Simulation summary

In the lab, CdGeAs2 (I-42d) shows a density of 5.6 g/cm³ (chalcopyrite, pycnometric).
Task: estimate the r²SCAN result for chalcopyrite CdGeAs2 in I-42d, #122.
Answer: ρ_calc 5.50 g/cm^3, formation energy with respect to competing phases -21 meV/atom and energy of cohesion 2.82 eV atom⁻¹

Task: estimate the PBEsol result for half-Heusler ZrPtSn.
Answer: ρ_calc 10.58 g/cm^3 and formation energy with respect to competing phases -190 meV/atom

Task: estimate the r²SCAN result for cubic Fe3Ni in Pm-3n, #223.
Answer: ρ_calc 8.06 g/cm^3, formation energy with respect to competing phases 40 meV/atom, energy of cohesion 4.68 eV atom⁻¹ and DOS at the Fermi level 0.70 per eV per atom

Q: What does r²SCAN give for monoclinic Cs2RbCa2VMo2O12 in Cc, #9?
A: The ρ_calc is 3.99 g/cm^3 and the energy of cohesion is 5.41 eV atom⁻¹.

Q: What does PBEsol give for CuV3O8 in P-1?
A: The ρ_calc is 3.84 g/cm^3 and the formation energy with respect to competing phases is 20 meV/atom.

Task: estimate the r2SCAN+rVV10 result for monoclinic Sb2O2ClF in Pc, #7.
Answer: ρ_calc 4.93 g/cm^3 and energy of cohesion 3.87 eV atom⁻¹

Task: estimate the r²SCAN result for hexagonal RuB in P63/mmc, #194.
Answer: ρ_calc 9.22 g/cm^3, formation energy with respect to competing phases 172 meV/atom, energy of cohesion 6.43 eV atom⁻¹ and DOS at the Fermi level 0.68 per eV per atom

Task: estimate the r²SCAN result for orthorhombic ReRuOs in Ama2, #40.
Answer: ρ_calc 18.83 g/cm^3, formation energy with respect to competing phases 11 meV/atom, energy of cohesion 7.40 eV atom⁻¹ and DOS at the Fermi level 0.66 per eV per atom

Task: estimate the r2SCAN+U result for rhombohedral Ni5Ti3O12 in R-3, #148.
Answer: ρ_calc 5.29 g/cm^3 and formation energy with respect to competing phases 20 meV/atom

Task: estimate the r²SCAN result for TiTa3N4 in Pm-3m.
Answer: ρ_calc 12.95 g/cm^3, formation energy with respect to competing phases 265 meV/atom, energy of cohesion 7.20 eV atom⁻¹ and DOS at the Fermi level 0.42 per eV per atom

Q: What does r²SCAN give for cubic In9O8 in Fm-3m, #225?
A: The ρ_calc is 6.51 g/cm^3, the formation energy with respect to competing phases is 151 meV/atom, the energy of cohesion is 3.90 eV atom⁻¹ and the DOS at the Fermi level is 0.49 per eV per atom.

Task: estimate the r2SCAN+rVV10 result for monoclinic NaAgIn2Se4 in P2/m, #10.
Answer: ρ_calc 6.15 g/cm^3, formation energy with respect to competing phases 12 meV/atom and energy of cohesion 3.29 eV atom⁻¹